Simulation summary

compound  symmetry  case  theory  total magnetic moment per cell [μ_B]  largest local magnetic moment (spin contribution) [μ_B]
Mg2SnSiN4  I-4, #82  Cu at the Mg position (CuMg) (site 1 of 2), sublattice concentration 1/8  DFT (LDA)  1  0.433
Bi2FeAlO6  R3, #146  Sn at the Bi position (SnBi) (site 1 of 2), sublattice concentration 1/8  DFT-PBEsol  19  3.920